{"compound": "(001) I3 Rb1 Zn1 surface", "space_group": "C2/m", "system": "17.5 Å thick film", "method": "DFT (LDA)", "remark": "doubtful: it includes the strain energy of another functional's geometry", "surface energy per unit area [J/m^2]": 0.09}
{"compound": "(100) ordered Cd0.5Zn0.5S surface", "space_group": "Pmn21", "system": "7.9 Å thick film", "method": "DFT-HSE06", "computed VBM–CBM gap [eV]": 3.21}
{"compound": "NaC4N3", "space_group": "P-1", "system": "B substituting for C (site 2 of 4), 6.25% B", "method": "DFT-HSE06", "computed maximum gap around the Fermi energy [eV]": 3.689, "computed gap between the highest occupied and lowest unoccupied levels [eV]": 1.056, "net spin magnetization integrated over the cell [μB]": 1, "max. atomic spin moment m_s [μB]": 0.342}
{"compound": "As1 Ta1", "space_group": "I41md", "system": "Sb dopant on a Ta site (SbTa), substitution level 1/18", "method": "DFT-HSE06", "computed gap between the highest occupied and lowest unoccupied levels [eV]": 0.000}
{"compound": "(11-20) C2 Ge1 In1 Sc4 surface", "space_group": "P-6m2", "system": "6.6 Å thick film", "method": "DFT-r2SCAN", "N(E) within ~0.2 eV of E_F [states/eV per atom]": 0.343}
{"compound": "N2 Si1 Zn1", "space_group": "R3m", "system": "neutral interstitial Si (Si_{i}), 28-atom supercell, referenced to the pure elements", "method": "r²SCAN+D3(BJ)", "remark": "doubtful: a label or description may not fit the structure that was computed", "formation energy E_f [eV]": 3.44}
{"compound": "Cu1 Mn1 Se4 Sn1", "space_group": "Imma", "system": "neutral Sn-on-Mn antisite defect (SnMn), 28-atom supercell, referenced to the pure elements", "method": "DFT-r2SCAN", "remark": "doubtful: it includes the strain energy of another functional's geometry", "formation energy E_f [eV]": 1.60}
{"compound": "Cu1 La1 O3", "space_group": "Imma", "system": "Pd dopant on a Cu site (PdCu), substitution level 1/8", "method": "MS-PBEl", "N(E) within ~0.4 eV of E_F [states/eV per atom]": 0.240}
{"compound": "ordered In0.75Ga0.25Te0.125Se0.875", "space_group": "Cm", "method": "r²SCAN+D3(BJ)", "hole effective mass (harmonic mean over directions) [m_0]": 0.234}
{"compound": "Nb5 Ta6", "space_group": "C2/m", "system": "neutral Ta vacancy (VTa) (site 3 of 3), Ta-rich limit, 33-atom supercell", "method": "r²SCAN+SOC", "remark": "doubtful: it includes the strain energy of another functional's geometry", "formation energy E_f [eV]": 3.09}
{"compound": "P1 Pd1 Sc1", "space_group": "P31m", "system": "Au dopant on a Pd site (AuPd), substitution level 1/9", "method": "DFT (LDA)", "remark": "doubtful: the average over energy may be far from the value at the Fermi level itself, and can even change the other way", "N(E) within ~0.4 eV of E_F [states/eV per atom]": 0.236}
{"compound": "(110) Ca1 O5 Te1 Zn1 surface", "space_group": "C2/c", "system": "10.1 Å thick film", "method": "DFT-r2SCAN", "surface energy per unit area [J/m^2]": 0.79}
{"compound": "Ag3Cu2Al3", "space_group": "R3m", "system": "(11-20) surface, 7.1 Å film", "method": "DFT-HSE06", "remark": "doubtful", "N(E) within ~0.2 eV of E_F [states/eV per atom]": 0.250}
{"compound": "Ag1 Ge2 In3 Y3", "space_group": "P31m", "system": "neutral interstitial Ag (Ag_{i}), 27-atom supercell, referenced to the pure elements", "method": "r²SCAN+rVV10", "formation energy E_f [eV]": 2.98}
{"compound": "Ba3 Ca1 Cl1 O8 Ru2", "space_group": "P1", "system": "widely separated impurity pair", "method": "DFT-PBEsol", "N(E) within ~0.4 eV of E_F [states/eV per atom]": 0.580, "pair interaction energy (negative = attractive) [eV]": -0.131}
{"compound": "Cu2ZnSnS4", "space_group": "I-42m", "system": "Hf substituting for Sn, 20% Hf", "method": "revPBE0", "computed maximum gap around the Fermi energy [eV]": 2.250, "computed gap between the highest occupied and lowest unoccupied levels [eV]": 2.250}